DFT results

| formula | system | functional | remark | minimum O-Rh distance [angstrom] | ⟨q_Bader⟩ of solute O [e] | average Voronoi volume of the O solute atoms [Å^3] |
|---|---|---|---|---|---|---|
| O solute at the 52.2° asymmetric (3 -4 0)/(2 -11 10) boundary, Σ75, in FCC Rh | lowest-lying configuration found, 1.85 solute atoms nm⁻² | r2SCAN | the solute changed the boundary's structure | 2.00 | -0.88 | 12.1 |